Calculated properties

Formula & Symmetry & Functional & Result \\
\hline
ZrNiZnIn & F-43m & DFT-r2SCAN & plasma frequency 4.92 eV; rms Fermi velocity 6.51 ×10⁵ m/s; resistivity times mean free path 13.4 ×10⁻¹⁶ Ω m² \\
Y2ScAuC & P4/mmm & DFT-r2SCAN & plasma frequency 2.99 eV; rms Fermi velocity 2.86 ×10⁵ m/s; resistivity times mean free path 18.1 ×10⁻¹⁶ Ω m²; lowest plasma frequency 2.70 eV; highest plasma frequency 3.52 eV; resistivity times mean free path along best axis 13.7 ×10⁻¹⁶ Ω m² \\
Th$_3$Al$_2$ & P4/mbm, No. 127 & DFT-r2SCAN & plasma frequency 3.79 eV; rms Fermi velocity 3.40 ×10⁵ m/s; resistivity times mean free path 13.1 ×10⁻¹⁶ Ω m²; lowest plasma frequency 2.63 eV; highest plasma frequency 5.41 eV; resistivity times mean free path along best axis 7.00 ×10⁻¹⁶ Ω m² \\
U$_2$Mn$_{12}$P$_7$ & P$\bar{6}$, No. 174 & DFT-r2SCAN & plasma frequency 1.26 eV; rms Fermi velocity 1.07 ×10⁵ m/s; resistivity times mean free path 38.9 ×10⁻¹⁶ Ω m²; lowest plasma frequency 0.81 eV; highest plasma frequency 1.87 eV; resistivity times mean free path along best axis 19.2 ×10⁻¹⁶ Ω m² \\
Ba$_2$Pt$_4$In$_3$Sb & P$\bar{4}$m2, No. 115 & DFT-r2SCAN & plasma frequency 3.75 eV; rms Fermi velocity 6.03 ×10⁵ m/s; resistivity times mean free path 22.0 ×10⁻¹⁶ Ω m²; lowest plasma frequency 2.01 eV; highest plasma frequency 4.37 eV; resistivity times mean free path along best axis 16.3 ×10⁻¹⁶ Ω m² \\
Zr$_2$Ni$_3$CuIn$_2$ & P3m1, No. 156 & DFT-r2SCAN & plasma frequency 3.49 eV; rms Fermi velocity 3.91 ×10⁵ m/s; resistivity times mean free path 16.9 ×10⁻¹⁶ Ω m²; lowest plasma frequency 2.46 eV; highest plasma frequency 3.91 eV; resistivity times mean free path along best axis 14.0 ×10⁻¹⁶ Ω m² \\
Ba$_2$Ir$_3$ZnSn$_4$ & P$\bar{4}$m2, No. 115 & DFT-r2SCAN & plasma frequency 3.84 eV; rms Fermi velocity 4.39 ×10⁵ m/s; resistivity times mean free path 15.9 ×10⁻¹⁶ Ω m²; lowest plasma frequency 2.39 eV; highest plasma frequency 4.39 eV; resistivity times mean free path along best axis 12.4 ×10⁻¹⁶ Ω m² \\
MgAg$_6$Ge & P4/mmm, No. 123 & DFT-r2SCAN & plasma frequency 6.80 eV; rms Fermi velocity 9.89 ×10⁵ m/s; resistivity times mean free path 11.0 ×10⁻¹⁶ Ω m²; lowest plasma frequency 6.59 eV; highest plasma frequency 7.20 eV; resistivity times mean free path along best axis 10.1 ×10⁻¹⁶ Ω m² \\